{"formula": "TaPt", "sg": "Pmma", "case": "(100) surface", "xc": "DFT (PBEsol)", "WF [eV]": 5.0}
{"formula": "HfCs₂Te₃ (021)", "sg": "Cmcm", "xc": "r2SCAN+rVV10", "remark": "perhaps lowered by a distortion", "surface energy σ [J m⁻²]": 0.3}
{"formula": "Nb₅N₆", "sg": "C2/m", "xc": "r2SCAN meta-GGA", "rigidity modulus [GPa]": 133, "tensile modulus [GPa]": 346}
{"formula": "Ba9Sc2Hf6O23F2", "sg": "I4/mmm", "xc": "r2SCAN meta-GGA", "ΔE_f [eV atom⁻¹]": -3.6}